DFT results

According to SevenNet-l3i5 (machine-learned potential), Au3 Cd1 P6 (space group C2, monoclinic) has a Debye temperature derived from elastic moduli of 161.3 K.

According to optB88-vdW, a neutral nitrogen monovacancy (V$_{\mathrm{N}}$) (next to 6 W) in N3 Ta1 W2 (space group P$\bar{6}$m2, hexagonal) (24-site supercell, all Δμ = 0 relative to the elemental phases) (remark: doubtful: it includes the strain energy of another functional's geometry) has a ΔE$_f$ of 0.10 eV.